{"formula": "wurtzite CdSe", "case": "uniaxial [11-20] strain of -0.75%", "experiment": "unstrained CdSe (α, P63mc): band gap = 1.74 eV (298 K)", "xc": "mBJ", "computed smallest direct gap [eV]": 1.940}
{"formula": "MgLaCuP2", "sg": "P3m1, No. 156", "case": "under biaxial strain of -2.4% in the (11-20) plane, other dimensions fixed", "xc": "LDA", "computed smallest direct gap [eV]": 1.031}